{"formula": "Mo₂Pd₃Pt₂", "sg": "C2/m", "xc": "r2SCAN", "D(EF) [per eV per atom]": 0.69}
{"formula": "Sc₇Ni₃", "sg": "P6₃mc", "xc": "r2SCAN", "D(EF) [per eV per atom]": 1.29}